Simulation summary

Calculations on an I atom (in HISi; bonded to Si) of reacted SiH2I2 (split into H3IO2Si (with H2O2 from the slab, with no bond to the surface), H (on Ge) and I (on Ge)) on Ge(100)-(2×1), with one OH and one H on each dimer, and every OH on the same side of the row (coverage 0.78 per nm²) with HSE06 ΔSCF on r2SCAN+rVV10 geometries (remark: its lab check passed, but had no case like this; other products may be lower) yield a core-level I 3d5/2 binding energy (from the vacuum level of the adsorbate-free surface, calibrated to one measured line) of 624.91 eV.

Calculations on an I atom (bonded to Si of the surface) of reacted TiI4 (split into ClI3Ti (with Cl from the slab, with no bond to the surface) and I (on Si)) on Si(100)-(2×1) with the dangling bond of every dimer atom saturated by one Cl (adsorbed at an areal density of 0.85/nm²) with r2SCAN ΔSCF on r2SCAN+rVV10 geometries (remark: its lab check passed, but had no case like this; other products may be lower) yield a core-level I 3d5/2 binding energy (from the vacuum level of the adsorbate-free surface, calibrated to one measured line) of 625.00 eV.

Calculations on an I atom (bonded to Hf; one of 2 alike) of intact adsorbed HfI4 on hydroxylated m-ZrO2(-111) slab with 4.5 bridge-bonded OH per nm² of surface (adsorbed at an areal density of 0.75/nm²) with r2SCAN ΔSCF on r2SCAN+rVV10 geometries (remark: its lab check passed, but had no case like this; a bond of the surface opens) yield a core-level I 3d5/2 binding energy (from the vacuum level of the adsorbate-free surface, calibrated to one measured line) of 623.34 eV.

Calculations on an I atom (bonded to Ti) of intact adsorbed TiI4 on clean CoSi2(111) with the surface stacking sequence Si/Co/Si (adsorbed at an areal density of 0.91/nm²) with r2SCAN ΔSCF on r2SCAN+rVV10 geometries (remark: its lab check passed, but had no case like this; partly dissociated, with a bond stretched by over 18%; at best metastable, as a reacted form is lower) yield a core-level I 3d5/2 binding energy (from the Fermi level, calibrated to one measured line) of 619.04 eV.

Calculations on an I atom (in I3Si; bonded to Si; one of 3 alike) of reacted SiI4 (split into I3Si (on O) and I (on Hf)) on OH-terminated amorphous HfO2 (6.7 OH nm⁻²) (adsorbed at an areal density of 0.84/nm²) with PBEsol ΔSCF on r2SCAN+rVV10 geometries (remark: its lab check passed, but had no case like this; one small patch, and a learned potential made the glass; other products may be lower) yield a core-level I 3d5/2 binding energy (from the vacuum level of the adsorbate-free surface, calibrated to one measured line) of 624.72 eV.

With PBEsol ΔSCF on r2SCAN+rVV10 geometries, we obtain for an I atom (bonded to Ti, and to 3 Ir of the surface; one of 2 alike) of intact adsorbed TiI4 on Ir(111) surface with a 1/4 ML (2×2) oxygen overlayer in fcc hollow sites (adsorbed at an areal density of 0.98/nm²) (remark: its lab check passed, but had no case like this; at best metastable, as a reacted form is lower; a bond of the surface opens) a core-level I 3d5/2 binding energy (from the Fermi level, calibrated to one measured line) of 619.81 eV.